Simulation summary

PBE run on Al3AsSb2 (No. 44) finished: formation energy = -0.26 eV atom⁻¹